1. ordered HfS0.5Te1.5 (space group No. 12): r2SCAN+D3(BJ) density of electronic states g(E) within roughly 0.4 eV on either side of the Fermi level 0.164 states/eV per atom
2. YMnC2 (space group No. 194), neutral vacant carbon site, 32-atom supercell: PBEsol+DMFT long-time d-shell moment in the paramagnet (maximum over sites) 2.526 μB, maximum short-time (τ = 0) d-shell moment 2.958 μB